HSE06 run on SrO₂ [Pa3̄] finished: calculated band gap = 5.25 eV
SOGGA run on SrCaSi4 [I-4m2] finished: formation energy = -0.44 eV/atom
PBEsol run on Ba2CaO3 [C2/c], +3.6% shear strain between [001] and [010] finished: static dielectric constant = 23.9
PBEsol run on In5P2As3 [Cm], at 6 GPa (remark: without LO-TO splitting) finished: highest zone-center phonon frequency = 351 cm-1
HSE06 run on Zn₂HgSe₂Te [Cm] finished: mean electron effective mass = 0.06 m_e
rSCAN run on AlB₂ [P6/mmm] finished: density of states within about 0.4 eV of the Fermi level = 0.117 states/eV per atom
HSE06 run on HfZrSn [I4mm] finished: calculated band gap = 0.00 eV
r²SCAN run on YNi₂Al [P6₃/mmc], fixed ScNi₂Al cell finished: mean distance to the nearest neighbour = 2.469 Å, mean distance from the Y site to its 8 nearest neighbours = 2.706 Å